We ran TASK on Ga interstitial near the amorphous HfO₂/amorphous In₃GaZn₂O₈ interface (3.5 Å into the amorphous HfO2 from interface 1, bonded to 5 O at charge +3, bonded to 1 Hf + 3 O at charge +1) (remark: one site in one model; shallow levels aren't counted) and found that its stable charge across the gap of amorphous In3GaZn2O8 is 3 e. We ran DFT (r2SCAN) on Sn on In's site near the interface of amorphous Al2O3 on amorphous In3GaZn2O8 (0.0 Å into the amorphous Al2O3 from interface 1, at a site bonded to 5 O) (remark: one site in one model; shallow levels aren't counted) and found that its stable charge across the gap of amorphous In3GaZn2O8 is 1 e.